Relaxed structures from a DFT study of interstitial Zn at the Ga core of the perfect 60° dislocation in GaAs (F-43m)

They can include metastable forms and reference structures, such as a clean host or a free molecule. Learned potentials proposed many of the starting structures, and made any amorphous part.

The defect in the dipole's cell (As288Ga288Zn, charge +1), relaxed in r2SCAN:
577
Lattice="18.9511 -19.7375 -0.8986 22.6495 19.7375 0.508 0 0 16.0337" pbc="T T T"
As 24.783 -0.442 -0.222
As 23.003 -3.712 0.014
Ga 18.328 -2.879 -0.004
Ga 25.309 -2.874 0.025
Ga 23.175 -6.174 0.142
As 16.09 -3.754 0.082
As 20.651 -16.856 0.208
Ga 23.029 -16.021 0.205
As 23.19 -13.554 0.235
As 25.606 -10.269 0.231
Ga 20.924 -9.453 0.221
As 20.867 -6.992 0.161
As 27.957 -6.91 0.212
Ga 16.261 -6.195 0.22
As 30.348 -3.405 0.203
Ga 16.122 -16.033 0.258
As 16.274 -13.581 0.323
Ga 25.554 -12.76 0.251
Ga 18.578 -12.74 0.262
As 18.619 -10.285 0.265
Ga 27.953 -9.432 0.273
Ga 30.3 -5.978 0.28
Ga 14.061 -9.486 0.382
As 14.005 -7.063 0.386
Ga 11.64 -3.016 0.41
As 11.133 -0.643 0.383
As 11.776 -10.298 0.508
Ga 32.918 -2.72 0.479
Ga 9.469 -6.369 0.618
As 7.156 -7.049 0.723
As 9.466 -3.987 0.744
As 40.454 -0.438 0.669
As 33.597 -0.311 0.66
Ga 35.98 0.433 0.667
As 36.463 2.864 0.827
Ga 5.167 -2.853 0.875
Ga 1.215 0.445 1.048
Ga 32.105 3.945 1.011
Ga 34.431 7.033 0.955
As 5.706 -0.437 1.072
Ga 8.131 0.335 1.067
As 8.819 2.747 1.138
As 32.118 6.338 1.052
As 29.864 3.111 1.195
Ga 27.557 7.069 1.233
Ga 29.807 10.281 1.163
Ga 11.353 3.454 1.267
As 11.311 6.005 1.252
Ga 13.647 6.926 1.329
As 13.653 9.448 1.277
As 27.516 9.491 1.254
Ga 15.998 10.271 1.349
Ga 25.327 13.59 1.339
Ga 25.434 3.739 1.422
As 18.4 6.154 1.412
As 25.306 6.186 1.356
Ga 20.706 6.983 1.409
As 20.664 9.445 1.378
Ga 22.969 10.281 1.351
As 23.023 12.74 1.379
As 16.062 12.759 1.353
Ga 18.422 13.555 1.395
As 25.501 16.043 1.42
As 14.439 -0.541 1.546
As 16.248 2.836 1.467
As 23.198 2.859 1.517
Ga 18.551 3.687 1.499
As 18.626 16.019 1.457
Ga 21.001 16.865 1.463
Ga 16.669 0.388 1.672
As 21.347 -0.442 1.759
As 28.165 -0.361 1.848
Ga 23.603 0.419 1.752
Ga 30.266 0.76 1.765
As 19.508 -3.717 2.023
Ga 21.786 -2.883 1.989
As 26.586 -3.665 2.072
Ga 14.925 -2.926 2.068
Ga 28.919 -2.75 2.123
Ga 19.535 -16.021 2.217
Ga 22.037 -12.733 2.239
As 22.088 -10.269 2.228
Ga 24.418 -9.455 2.225
As 17.413 -7.015 2.225
As 24.379 -6.981 2.163
Ga 19.692 -6.173 2.157
Ga 26.704 -6.14 2.191
As 17.199 -16.882 2.251
As 19.707 -13.563 2.259
Ga 15.17 -12.737 2.339
As 29.114 -10.314 2.296
Ga 17.476 -9.463 2.273
As 31.472 -6.88 2.311
As 15.191 -10.301 2.371
Ga 12.865 -6.267 2.407
Ga 33.85 -6.117 2.449
As 12.742 -3.854 2.394
Ga 10.632 -9.525 2.535
As 34.016 -3.631 2.502
As 10.608 -7.126 2.594
Ga 36.452 -2.862 2.565
As 36.991 -0.435 2.684
Ga 39.364 0.421 2.674
Ga 32.514 0.688 2.674
Ga 6.07 -6.207 2.751
Ga 8.459 -3.091 2.79
Ga 35.437 3.77 2.848
As 6.157 -3.776 2.854
As 35.528 6.196 2.936
As 33.149 3.042 2.965
As 9.047 -0.725 3.092
As 2.273 -0.412 3.051
Ga 4.651 0.44 3.077
As 5.204 2.867 3.107
Ga 7.652 3.625 3.137
Ga 30.985 7.105 3.084
As 30.959 9.508 3.141
Ga 28.735 3.912 3.202
As 7.757 6.116 3.162
As 28.7 6.318 3.231
Ga 10.136 6.894 3.235
As 12.664 2.708 3.31
As 24.108 9.454 3.348
Ga 12.483 10.323 3.26
Ga 26.391 10.3 3.277
As 26.423 12.738 3.325
Ga 13.144 0.239 3.429
As 26.572 2.921 3.445
Ga 14.984 3.639 3.428
As 14.874 6.125 3.357
As 21.877 6.159 3.418
Ga 17.201 6.968 3.402
Ga 24.158 7.004 3.366
As 17.174 9.446 3.364
Ga 19.503 10.265 3.381
As 19.567 12.732 3.399
Ga 21.896 13.566 3.393
Ga 24.43 16.893 3.438
As 19.76 2.858 3.531
Ga 22.036 3.703 3.509
As 22.095 16.025 3.461
As 17.889 -0.444 3.725
Ga 20.149 0.411 3.724
As 24.777 -0.434 3.811
Ga 26.985 0.508 3.781
As 23.002 -3.711 4.024
Ga 18.328 -2.879 4.005
Ga 25.307 -2.868 4.031
As 16.09 -3.753 4.091
As 20.64 -16.858 4.216
Ga 23.022 -16.023 4.213
As 23.186 -13.557 4.243
As 25.602 -10.274 4.24
Ga 20.922 -9.454 4.229
As 20.866 -6.993 4.17
As 27.951 -6.92 4.218
Ga 16.262 -6.194 4.228
Ga 23.173 -6.174 4.15
As 30.322 -3.431 4.193
Ga 16.113 -16.037 4.265
As 16.269 -13.583 4.33
Ga 25.551 -12.764 4.26
Ga 18.574 -12.742 4.269
As 18.617 -10.286 4.272
Ga 27.949 -9.438 4.281
Ga 30.29 -5.985 4.282
Ga 14.063 -9.483 4.389
As 14.006 -7.06 4.394
Ga 11.642 -3.017 4.418
As 11.135 -0.643 4.391
As 11.78 -10.293 4.516
Ga 32.862 -2.731 4.492
Ga 9.471 -6.369 4.625
As 7.159 -7.051 4.73
As 40.416 -0.433 4.68
As 33.473 -0.309 4.681
Ga 35.886 0.441 4.676
As 9.468 -3.987 4.752
As 36.452 2.862 4.832
Ga 5.171 -2.853 4.882
Ga 32.129 3.957 5
Ga 34.436 7.039 4.96
As 5.715 -0.439 5.078
Ga 8.137 0.335 5.073
Ga 1.193 0.444 5.059
As 8.822 2.747 5.146
As 32.126 6.348 5.062
As 29.882 3.14 5.176
Ga 29.811 10.278 5.168
Ga 11.354 3.454 5.275
As 11.312 6.005 5.26
Ga 13.647 6.926 5.337
Ga 27.557 7.075 5.26
As 13.652 9.448 5.285
As 27.517 9.496 5.27
Ga 25.329 13.59 5.343
Ga 25.443 3.746 5.45
As 18.4 6.152 5.42
As 25.306 6.19 5.372
Ga 20.706 6.981 5.416
As 20.665 9.443 5.384
Ga 15.996 10.276 5.357
Ga 22.969 10.28 5.358
As 23.026 12.738 5.385
As 16.056 12.767 5.362
Ga 18.417 13.56 5.405
As 25.505 16.042 5.424
As 16.248 2.836 5.477
As 23.205 2.862 5.534
Ga 18.551 3.687 5.509
As 18.613 16.026 5.47
Ga 20.988 16.866 5.473
As 14.441 -0.54 5.555
Ga 16.671 0.389 5.683
As 21.341 -0.441 5.775
As 28.248 -0.357 5.8
Ga 23.594 0.422 5.772
As 19.509 -3.716 6.032
Ga 21.786 -2.881 5.999
Ga 30.234 0.918 6.029
As 26.592 -3.656 6.078
Ga 14.927 -2.925 6.077
Ga 28.936 -2.768 6.126
Ga 19.529 -16.022 6.226
Ga 22.035 -12.733 6.247
As 22.087 -10.268 6.236
Ga 24.418 -9.453 6.233
As 17.414 -7.013 6.233
As 24.381 -6.977 6.17
Ga 19.693 -6.171 6.166
Ga 26.708 -6.136 6.197
As 17.188 -16.883 6.261
As 19.703 -13.563 6.268
Ga 15.176 -12.73 6.347
As 29.113 -10.318 6.303
Ga 17.479 -9.46 6.281
As 31.467 -6.887 6.315
As 15.195 -10.295 6.38
Ga 12.867 -6.265 6.416
As 12.744 -3.852 6.404
Ga 10.636 -9.522 6.543
Ga 33.842 -6.115 6.46
As 33.991 -3.625 6.514
As 10.61 -7.124 6.603
Ga 36.428 -2.859 6.576
As 36.913 -0.422 6.698
Ga 39.322 0.424 6.687
Ga 32.525 0.73 6.735
Ga 6.072 -6.205 6.757
Ga 8.46 -3.09 6.797
As 6.159 -3.775 6.861
Ga 35.457 3.788 6.853
As 35.535 6.21 6.944
As 2.283 -0.416 7.045
As 33.172 3.074 6.972
As 9.048 -0.724 7.1
Ga 4.657 0.439 7.078
As 5.205 2.866 7.112
Ga 7.652 3.624 7.144
Ga 30.991 7.111 7.091
As 30.961 9.514 7.15
Ga 28.783 3.894 7.232
As 7.757 6.114 7.17
As 28.714 6.306 7.246
Ga 10.136 6.892 7.243
As 12.663 2.708 7.318
Ga 12.482 10.32 7.267
Ga 26.386 10.315 7.284
As 26.422 12.748 7.333
Ga 13.143 0.24 7.437
Ga 14.983 3.639 7.436
As 14.873 6.125 7.365
As 21.876 6.161 7.428
Ga 17.201 6.966 7.408
Ga 24.153 7.012 7.375
As 17.175 9.444 7.368
As 24.107 9.461 7.356
Ga 19.504 10.262 7.387
As 19.57 12.728 7.401
Ga 21.899 13.563 7.397
Ga 24.436 16.889 7.442
As 19.761 2.86 7.542
As 26.608 2.908 7.453
Ga 22.036 3.705 7.518
As 22.101 16.021 7.46
As 17.89 -0.442 7.738
Ga 20.151 0.413 7.739
As 24.817 -0.429 7.807
Ga 27.048 0.485 7.776
As 23.007 -3.707 8.032
Ga 18.331 -2.876 8.015
Ga 25.313 -2.867 8.04
As 16.092 -3.75 8.101
As 20.646 -16.857 8.219
Ga 23.026 -16.022 8.218
As 25.601 -10.275 8.248
Ga 20.924 -9.452 8.238
As 20.868 -6.99 8.179
As 27.946 -6.925 8.226
Ga 16.265 -6.191 8.237
Ga 23.175 -6.171 8.159
As 30.306 -3.451 8.211
Ga 16.119 -16.034 8.28
As 16.27 -13.579 8.34
As 23.186 -13.556 8.25
Ga 25.551 -12.764 8.267
Ga 18.576 -12.74 8.279
As 18.619 -10.283 8.281
Ga 27.947 -9.441 8.288
Ga 30.287 -6.002 8.289
Ga 14.068 -9.477 8.399
As 14.009 -7.056 8.404
Ga 11.642 -3.015 8.427
As 11.135 -0.642 8.399
As 11.785 -10.285 8.525
Ga 32.819 -2.754 8.512
Ga 9.472 -6.367 8.634
As 7.159 -7.046 8.738
As 40.447 -0.44 8.652
Ga 35.862 0.463 8.726
As 9.468 -3.985 8.761
As 33.375 -0.306 8.756
Ga 5.172 -2.854 8.89
As 36.447 2.876 8.85
Ga 1.213 0.444 9.048
Ga 32.142 3.978 8.997
Ga 34.446 7.048 8.971
As 5.713 -0.438 9.085
Ga 8.135 0.334 9.082
As 32.135 6.365 9.073
As 8.82 2.746 9.154
As 29.952 3.067 9.185
Ga 29.81 10.285 9.174
Ga 11.353 3.454 9.284
As 11.311 6.004 9.268
Ga 13.646 6.925 9.345
Ga 27.553 7.093 9.25
As 13.652 9.446 9.292
As 27.515 9.51 9.272
Ga 25.453 3.748 9.438
As 18.398 6.154 9.428
As 25.309 6.194 9.372
Ga 20.704 6.983 9.425
As 20.664 9.445 9.393
Ga 15.997 10.268 9.362
Ga 22.968 10.282 9.368
As 23.025 12.739 9.394
As 16.062 12.756 9.36
Ga 18.422 13.552 9.406
Ga 25.329 13.591 9.354
As 25.505 16.043 9.433
As 16.245 2.838 9.485
As 23.215 2.864 9.538
Ga 18.548 3.689 9.517
As 18.625 16.017 9.458
Ga 21 16.861 9.471
As 14.438 -0.539 9.563
Ga 16.666 0.39 9.691
As 21.366 -0.434 9.783
As 28.293 -0.376 9.801
Ga 23.628 0.426 9.772
As 19.515 -3.711 10.041
Ga 21.794 -2.877 10.008
As 26.589 -3.669 10.088
Ga 14.926 -2.923 10.085
Ga 28.923 -2.773 10.144
Ga 19.542 -16.018 10.232
As 22.088 -10.267 10.245
Ga 24.418 -9.454 10.242
As 17.418 -7.009 10.242
As 24.379 -6.98 10.18
Ga 19.697 -6.167 10.175
Ga 26.705 -6.143 10.207
Zn 30.232 0.892 10.166
As 17.206 -16.878 10.267
As 19.709 -13.561 10.276
Ga 22.039 -12.732 10.255
As 29.114 -10.316 10.312
Ga 17.483 -9.456 10.291
As 31.471 -6.888 10.324
Ga 15.183 -12.724 10.359
As 15.198 -10.29 10.39
Ga 12.868 -6.262 10.425
As 12.743 -3.85 10.413
Ga 33.852 -6.136 10.458
As 34.023 -3.652 10.49
Ga 10.638 -9.517 10.552
As 10.611 -7.119 10.612
Ga 36.464 -2.872 10.569
As 37.027 -0.443 10.65
Ga 39.395 0.424 10.66
Ga 6.071 -6.206 10.767
Ga 8.459 -3.091 10.807
As 6.157 -3.775 10.871
Ga 32.663 0.773 10.887
Ga 35.478 3.801 10.882
As 33.172 3.136 10.999
As 35.539 6.221 10.959
As 9.045 -0.724 11.11
As 2.279 -0.412 11.051
Ga 4.654 0.44 11.086
As 5.205 2.867 11.12
Ga 30.987 7.129 11.094
Ga 7.652 3.624 11.152
Ga 28.81 3.938 11.168
As 7.757 6.115 11.178
As 28.707 6.337 11.233
As 30.962 9.528 11.157
As 12.662 2.708 11.327
Ga 10.136 6.893 11.252
Ga 12.483 10.319 11.277
Ga 26.388 10.309 11.296
As 26.422 12.745 11.344
Ga 13.141 0.24 11.446
As 26.63 2.944 11.443
Ga 14.981 3.64 11.445
As 14.872 6.125 11.374
As 21.876 6.162 11.434
Ga 17.2 6.967 11.417
Ga 24.156 7.007 11.38
As 17.174 9.444 11.377
As 24.107 9.458 11.365
Ga 19.503 10.262 11.396
As 19.569 12.729 11.409
Ga 21.898 13.564 11.406
As 19.759 2.86 11.545
Ga 22.035 3.705 11.52
As 22.101 16.023 11.468
Ga 24.435 16.893 11.45
As 17.889 -0.443 11.74
Ga 20.149 0.414 11.738
Ga 27.047 0.524 11.69
As 24.835 -0.422 11.835
As 23.016 -3.7 12.043
Ga 18.33 -2.876 12.022
As 16.092 -3.751 12.108
Ga 25.326 -2.863 12.051
As 20.65 -16.856 12.229
Ga 23.028 -16.021 12.228
Ga 20.928 -9.447 12.247
As 20.872 -6.986 12.188
As 27.957 -6.915 12.235
Ga 16.264 -6.192 12.246
Ga 23.18 -6.166 12.168
As 30.34 -3.425 12.215
Ga 16.142 -16.024 12.29
As 16.281 -13.573 12.349
As 23.189 -13.554 12.259
Ga 25.554 -12.761 12.276
Ga 18.584 -12.734 12.288
As 18.623 -10.279 12.291
As 25.605 -10.27 12.256
Ga 27.952 -9.435 12.298
Ga 30.301 -5.988 12.299
Ga 14.067 -9.478 12.409
As 14.008 -7.056 12.412
Ga 11.64 -3.016 12.437
As 11.133 -0.642 12.409
As 11.782 -10.284 12.535
Ga 32.904 -2.783 12.496
Ga 9.47 -6.368 12.643
As 7.157 -7.049 12.749
As 33.745 -0.393 12.682
As 40.45 -0.435 12.669
Ga 36.091 0.448 12.693
As 9.466 -3.986 12.771
Ga 30.56 0.787 12.788
Ga 5.169 -2.853 12.899
As 36.485 2.881 12.861
Ga 32.106 4.009 13.024
Ga 34.441 7.049 12.985
As 5.709 -0.437 13.095
Ga 8.132 0.335 13.091
Ga 1.214 0.445 13.061
As 32.12 6.388 13.085
As 8.82 2.747 13.163
As 29.883 3.124 13.181
Ga 29.808 10.281 13.186
Ga 11.353 3.454 13.292
As 11.311 6.005 13.277
Ga 27.556 7.076 13.263
As 13.652 9.448 13.303
As 27.516 9.496 13.284
Ga 25.45 3.74 13.439
As 18.399 6.154 13.436
As 25.307 6.187 13.38
Ga 13.646 6.926 13.355
Ga 20.705 6.983 13.432
As 20.664 9.445 13.402
Ga 15.998 10.269 13.373
Ga 22.968 10.282 13.376
As 23.024 12.74 13.403
As 16.062 12.756 13.373
Ga 18.422 13.552 13.415
Ga 25.327 13.592 13.363
As 25.502 16.044 13.442
As 16.246 2.837 13.492
As 23.208 2.866 13.538
Ga 18.549 3.688 13.523
As 18.63 16.017 13.47
Ga 21.004 16.866 13.481
As 14.439 -0.54 13.571
Ga 16.668 0.389 13.697
As 21.347 -0.44 13.781
Ga 23.598 0.427 13.774
As 28.37 -0.326 13.852
As 19.51 -3.715 14.048
Ga 21.788 -2.881 14.014
As 26.608 -3.642 14.101
Ga 14.925 -2.925 14.093
Ga 19.547 -16.017 14.244
Ga 24.424 -9.446 14.25
As 24.39 -6.969 14.188
Ga 19.693 -6.171 14.183
Ga 26.719 -6.126 14.215
Ga 28.96 -2.766 14.158
As 17.215 -16.878 14.281
As 19.713 -13.559 14.286
Ga 22.042 -12.728 14.264
As 22.093 -10.263 14.253
As 29.115 -10.314 14.321
Ga 17.479 -9.461 14.299
As 17.414 -7.013 14.251
As 31.472 -6.879 14.337
Ga 15.175 -12.734 14.367
As 15.193 -10.298 14.397
Ga 12.865 -6.266 14.433
As 12.742 -3.853 14.421
Ga 33.854 -6.131 14.474
As 34.033 -3.647 14.521
Ga 10.631 -9.524 14.562
As 10.607 -7.125 14.621
Ga 36.474 -2.868 14.583
Ga 32.784 0.701 14.62
As 37.061 -0.448 14.706
Ga 39.413 0.421 14.697
Ga 6.069 -6.206 14.777
Ga 8.457 -3.091 14.816
As 6.155 -3.775 14.88
Ga 35.449 3.777 14.882
As 33.14 3.083 14.979
As 35.531 6.202 14.964
As 9.044 -0.724 15.118
As 2.276 -0.412 15.067
Ga 4.652 0.44 15.097
As 5.205 2.867 15.13
Ga 30.975 7.115 15.117
Ga 7.652 3.624 15.161
Ga 28.758 3.868 15.236
As 7.758 6.116 15.187
As 28.705 6.286 15.243
As 30.955 9.516 15.171
Ga 30.375 0.291 15.319
As 12.663 2.708 15.336
Ga 10.136 6.894 15.261
Ga 12.483 10.324 15.287
Ga 26.388 10.308 15.302
As 14.873 6.125 15.383
As 21.875 6.161 15.442
Ga 17.201 6.967 15.427
Ga 24.156 7.006 15.388
As 17.175 9.444 15.387
As 24.107 9.456 15.373
Ga 19.504 10.263 15.406
As 19.568 12.73 15.42
As 26.42 12.744 15.352
Ga 21.897 13.566 15.416
Ga 13.141 0.239 15.454
As 26.58 2.901 15.457
Ga 14.983 3.639 15.453
Ga 22.035 3.705 15.527
As 22.098 16.025 15.481
Ga 24.433 16.893 15.462
As 19.759 2.859 15.553
As 17.889 -0.444 15.749
Ga 20.149 0.411 15.746
Ga 27.001 0.48 15.79
